First-principles data

With r2SCAN, we obtain for an Ag6 Mg1 Y2(114) slab (I4/mmm, No. 139) an E_surf of 1.07 J/m².
Calculations on a tellurium(IV) oxide(102) slab (Pbca, No. 61) with r²SCAN+rVV10 yield an E_surf of 0.40 J/m².
Calculations on an orthorhombic gadolinium orthoaluminate(001) slab with r2SCAN yield an E_surf of 1.75 J/m².
With r2SCAN, we obtain for a Ca1 Te2(111) slab (Pnnm, No. 58) an E_surf of 0.38 J/m².
Calculations on a uranium trisilicide(221) slab (Pm-3m, No. 221) with r2SCAN yield an E_surf of 1.43 J/m².
Calculations on a C3 Ce3 Mn1(111) slab (Cmcm, No. 63) with r2SCAN yield an E_surf of 1.28 J/m².
Calculations on a Ca11 Fe2 N10(11-2) slab (Cm, No. 8) with r2SCAN (remark: may be polar) yield an E_surf of 0.86 J/m².
Calculations on an O6 Si1 Sr1 Te1(10-12) slab (P312, No. 149) with r2SCAN (remark: may be polar) yield an E_surf of 1.12 J/m².
With r2SCAN, we obtain for a Ba1 O3 Zn2(011) slab (Immm, No. 71) an E_surf of 0.81 J/m².
Calculations on an O6 Ru2 Ti1(120) slab (P21212, No. 18) with r2SCAN yield an E_surf of 1.38 J/m².
With r2SCAN, we obtain for a Li1 O8 Sb3(101) slab (P21/c, No. 14) an E_surf of 1.49 J/m².
Calculations on a F6 K5 Mn1 O5 Ta1 Zr1(210) slab (P4/nmm, No. 129) with r²SCAN+U+rVV10 yield an E_surf of 0.88 J/m².
With r²SCAN+rVV10, we obtain for a (21-31)-oriented surface of cesium hexabromotantalate(V) (R-3, No. 148) an E_surf of 0.18 J/m².
With r2SCAN, we obtain for an Al1 Hf1 Nb1 Zr1(001) slab (Amm2, No. 38) an E_surf of 2.04 J/m².
Calculations on the (301) surface of ZrWCo (Imma) with r2SCAN yield an E_surf of 2.63 J/m².
With r2SCAN, we obtain for a N1 Ru2 Y4 Zr1(10-1) slab (C2/c, No. 15) an E_surf of 1.41 J/m².
Calculations on the (113) surface of LiBa2GaP2H2 (P-4m2) with r2SCAN (remark: may be polar) yield an E_surf of 0.71 J/m².
Calculations on a Cs2 Mg1 Sn1 Te4(10-1) slab (C2/c, No. 15) with r²SCAN+rVV10 yield an E_surf of 0.25 J/m².
With r2SCAN, we obtain for a C3 Pr4 Si8 W8(001) slab (P4/mmm, No. 123) an E_surf of 1.60 J/m².
Calculations on a Ge1 Sb1 Te1(0001) slab (P-3m1, No. 164) with r²SCAN+rVV10 yield an E_surf of 0.15 J/m².
With r2SCAN, we obtain for a Ba1 Nb1 O3(111) slab (P23, No. 195) an E_surf of 0.94 J/m².
Calculations on the (100) surface of Sc2BiTe (Pbcm) with r²SCAN+rVV10 yield an E_surf of 0.94 J/m².
With PBEsol, we obtain for an Ag4 Au1 Sr1(11-20) slab (P-6m2, No. 187) an E_surf of 0.94 J/m².
Calculations on an As1 Ge1 Li1 Mg1 Mn2(011) slab (Pmm2, No. 25) with r2SCAN yield an E_surf of 0.71 J/m².